{"formula": "Mn3GaVSe8", "sg": "R3m", "xc": "MACE-MPA-0 (machine-learned potential)", "remark": "without LO-TO splitting", "maximum zone-center phonon frequency (no LO-TO splitting) [cm^-1]": 259}
{"formula": "Hf3Mo2Se9Te", "sg": "No. 156", "xc": "rVV10", "calculated energy gap [eV]": 0.00}
{"formula": "Al3As2Sb", "sg": "No. 71", "xc": "r²SCAN", "E_form [eV/atom]": -0.15}
{"formula": "Hf2Ti3Fe", "sg": "R-3m", "xc": "optPBE-vdW", "remark": "doubtful: it includes the strain energy of another functional's geometry", "E_form [eV/atom]": -0.13}
{"formula": "L12 VRh3", "case": "+1.6% biaxial strain in (001), no Poisson relaxation", "xc": "GGA-PBEsol", "⟨vF⟩ [10⁵ m/s]": 4.702, "strain-induced change in total energy [meV/atom]": 13.02, "average of the two in-plane principal stresses (tension taken as positive) [GPa]": 9.620}
{"formula": "WMo2Ni", "sg": "No. 166", "xc": "PET-OMat-S (machine-learned potential)", "average volume per atom [Å^3/atom]": 15.0}
{"formula": "In2Al3As4Sb", "sg": "No. 119", "xc": "GGA-PBEsol", "electron effective mass m* [m_e]": 0.06}
{"formula": "HfTiMo2O10", "sg": "No. 2", "case": "+0.8% strain applied along the [001] axis", "xc": "r²SCAN", "maximum first-shell bond length around hafnium [angstrom]": 2.129, "average transverse strain [%]": -0.116}